Computed values

Task: estimate the PET-OMat-S (machine-learned potential) result for a neutral H interstitial in Cd2Zn3Te5 (space group Cm) (30-atom cell, from the pure elements).
Answer: E_form 1.69 eV